## C4Nb2SiTi (P3m1, #156), +2.4% [11-20] uniaxial strain, lateral dimensions fixed
HSE06 hybrid DFT results
theoretical E_gap: 0.0 eV